Calculations on a Ga atom (neighbours O at 1.83, 1.85 and 1.93 Å; H at 1.55 Å; nearest metal Ga at 2.73 Å; 1.55 Å from the defect) at an O vacancy holding one H (charge +1; as H on metal; the missing O was bonded to 3 In and 1 Ga; nearest metals Ga at 1.9 Å, In at 2.5 Å, In at 2.5 Å, In at 2.6 Å and Ga at 3.3 Å) in a-InGaZnO4 (low density, 5.53 g/cc) with LAK ΔSCF on r2SCAN geometries (remark: not checked against measurements; a learned potential made the glass; without the cell's charged background, about 0.2 eV higher per unit of positive charge) yield a core-electron binding energy shift ΔCEBE of Ga 2p from the Ga mean in the defect-free film of 0.33 eV.